First-principles data

According to r²SCAN with spin–orbit coupling, RhPd5Pt6 (#71) has an orbital moments (spins along b, Rh) of 0.073 μB and an orbital moments (spins along a, Rh) of 0.047 μB.

According to r²SCAN with spin–orbit coupling, Ti2Co3Pt3 (Pmmm) has an orbital moments (spins along b, Ti) of -0.016 μB.

At the r²SCAN with spin–orbit coupling level, holes in SrSnP (#129) (remark: The undoped crystal's own electrons and holes change the coefficient by 10 μV/K or more up to 10²¹ per cm³ at 300 K, up to 10²¹ at 600 K and up to 10²¹ at 900 K, and the second set's often at heavier doping and lower temperature too. Those values, of which some even have their sign reversed, hang on the overlap, and on giving electrons and holes the same relaxation time. r2SCAN can close a real gap. HSE06 gives these bands no gap) shows a Seebeck coefficient at 900 K (doping 1e+18 per cm³) of -9 μV/K, a Seebeck coefficient at 900 K (doping 1e+19 per cm³) of -9 μV/K and a Seebeck coefficient at 900 K (doping 1e+20 per cm³) of -9 μV/K.

According to r²SCAN+rVV10, the 197Au Mössbauer spectrum of C12H22Au2Cl6F4P2 (C2/m) has a quadrupole splitting (Au) of -6.15 mm/s, a field gradient Vzz (Au) of -57.9 ×10²¹ V/m² and a field gradient's asymmetry (Au) of 0.07.

According to HSE06 with spin–orbit coupling, Sb3SeS3 (#2) has a undoped Seebeck coefficient (third, 300 K) of 19 μV/K.

At the r²SCAN with spin–orbit coupling level, LaMnTeO6 (C2/c) shows an orbital moments (spins along [1 0 −0.42], Mn) of -0.023 μB and an orbital moments (spins along [1 0 0.63], Mn) of -0.003 μB.

At the r2SCAN meta-GGA level, the a-Al0.9Sr0.1O1.45/GaN heterojunction (remark: a learned potential made the glass) shows an insulator density of 3.064 g/cm³ and an insulator's optical permittivity of 2.660.

At the r2SCAN meta-GGA level, Rb3LiOsO4 (#15) shows a field gradient Vzz (Os) of 27.9 ×10²¹ V/m² and a field gradient's asymmetry (Os) of 0.30.

According to r²SCAN+rVV10, K2AuVSe4 (#70) has a quadrupole coupling size (Au) of 159 MHz and a highest NQR line (Au) of 79.8 MHz.

According to HSE06 with spin–orbit coupling, HgCd3S4 (#31) has a undoped Seebeck coefficient with scattering by density of states (900 K) of -966 μV/K.

According to r²SCAN+rVV10, MgGa2TeSe3 (P1) has a rms displacement along one axis at 0 K (Mg) of 0.061 Å, a rms displacement along one axis at 0 K (Ga) of 0.045 Å, a rms displacement along one axis at 0 K (Te) of 0.041 Å and a rms displacement along one axis at 0 K (Se) of 0.045 Å.

According to r²SCAN with HSE06 band edges, a vanadium dopant on a gallium site in GaAlF6 (#148) has an emission width at 300 K (electron capture at charge +1) of 0.86 eV.

At the r2SCAN meta-GGA level, Au-197 Mossbauer data on La2Pt3Au4 (#69) shows a quadrupole splitting (Au) of -2.63 mm/s, a field gradient Vzz (Au) of -22.4 ×10²¹ V/m² and a field gradient's asymmetry (Au) of 0.82.

According to r²SCAN with spin–orbit coupling, Sc4MnAg3 (P4/mmm) has an orbital moments (spins along c, Mn) of 0.014 μB and an orbital moments (spins along a, Mn) of 0.012 μB.

According to r²SCAN with spin–orbit coupling, gamma-LiFeO2 (I41/amd) has a magnetic anisotropy constant of 0.78 MJ/m³ and a magnetic anisotropy energy of 0.17 meV per magnetic atom.

At the r²SCAN with HSE06 band edges level, nickel in an interstitial position (Ni_{i}) in ZrO2 (#29) (in the growth that favours it most) (remark: further charges may be stable) shows a formation energy with Fermi level at valence band top (charge +1) of -0.15 eV.

At the r2SCAN meta-GGA level, LaCeCu2O2S2 (P4mm) shows a mean Bader basin volume (La) of 18.9 Å³, a mean Bader basin volume (Ce) of 18.4 Å³, a mean Bader basin volume (Cu) of 12.7 Å³, a mean Bader basin volume (O) of 12.6 Å³ and a mean Bader basin volume (S) of 22.8 Å³.

According to r²SCAN+rVV10, Pt2Bi3 (#167) has a field gradient Vzz (Pt) of 0.74 ×10²¹ V/m² and a field gradient's asymmetry (Pt) of 0.00.

At the r²SCAN+rVV10 level, Au-197 Mossbauer data on KY2AuTe4 (#63) shows a quadrupole splitting (Au) of 1.11 mm/s, a field gradient Vzz (Au) of 9.12 ×10²¹ V/m² and a field gradient's asymmetry (Au) of 0.97.

According to r²SCAN with HSE06 band edges, a nitrogen dopant on an oxygen site (NO) in Hf3TiO8 (#121) (site 8i at 0.22 0.22 0.41, in the growth that favours it most) (remark: further charges may be stable) has a formation energy with Fermi level at valence band top (charge 0) of 3.04 eV and a formation energy with Fermi level at valence band top (charge -1) of 4.54 eV.

At the HSE06 with spin–orbit coupling level, Ba2MgAs2 (#36) shows a undoped carriers of each sign (600 K) of 5.2e+13 per cm³.

At the r²SCAN with spin–orbit coupling level, FeRh6Al (#12) shows an orbital moments (spins along b, Fe) of 0.055 μB and an orbital moments (spins along [−0.08 0 1], Fe) of 0.061 μB.

At the r2SCAN meta-GGA level, Au-197 Mossbauer data on TiTaCuAu (#99) shows a quadrupole splitting (Au) of -1.69 mm/s, a field gradient Vzz (Au) of -15.9 ×10²¹ V/m² and a field gradient's asymmetry (Au) of 0.00.

According to r2SCAN meta-GGA, Sr2TcH6 (Fm-3m) has a field gradient Vzz (Sr) of 2.41 ×10²¹ V/m², a field gradient's asymmetry (Sr) of 0.00, a quadrupole coupling size (Sr) of 17.8 MHz, a highest NQR line (Sr) of 2.97 MHz, a field gradient Vzz (Tc) of 14.7 ×10²¹ V/m² and a field gradient's asymmetry (Tc) of 0.00.

At the r²SCAN+U level, Ca3Cr2Si3O12 (#230) (at 300 K) shows a frequency below which heat is carried (50%) of 71 cm-1 and a frequency below which heat is carried (90%) of 206 cm-1.

At the r2SCAN meta-GGA level, Ca2NbPt4Ge3 (P-4m2) shows a field gradient Vzz (Nb) of 0.26 ×10²¹ V/m².

At the r2SCAN meta-GGA level, LaMg2AuSn (I4mm) shows a field gradient Vzz (Au) of -10.8 ×10²¹ V/m², a field gradient's asymmetry (Au) of 0.00, a quadrupole coupling size (Au) of 143 MHz and a highest NQR line (Au) of 71.7 MHz.

According to r²SCAN with spin–orbit coupling, BiFeF6 (#148) has a magnetic anisotropy constant of 0.070 MJ/m³ and a magnetic anisotropy energy of 0.053 meV per magnetic atom.

According to r2SCAN meta-GGA, Ca3Ir2Ge2 (Pbcm) has a field gradient Vzz (Ir) of 32.7 ×10²¹ V/m², a field gradient's asymmetry (Ir) of 0.92, a quadrupole coupling size (Ir) of 644 MHz and a highest NQR line (Ir) of 365 MHz.

According to r²SCAN+rVV10, Cmcm TiSi2(010) on Ibam Ba2ZnBi2(010) (remark: this method failed a lab check: work of separation) has a work of separation of 0.84 J/m².

According to r²SCAN with spin–orbit coupling, Fe4Co3 (#12) has a magnetic anisotropy constant of 0.085 MJ/m³, a magnetic anisotropy energy of 0.0061 meV per magnetic atom, a magnetic anisotropy field of 0.087 T, a magnetic hardness parameter of 0.13 and a bound on the energy product of 164 kJ/m³.

At the r²SCAN with spin–orbit coupling level, Mn2Co2Ni2InAl (#115) shows a magnetic anisotropy constant of -0.016 MJ/m³ and a magnetic anisotropy energy of -0.0017 meV per magnetic atom.